First-principles data

Q: What does TASK give for Rb2Ag2ZrSe4 (C222, orthorhombic) (P = 4 GPa)?
A: The calculated smallest direct gap is 2.731 eV.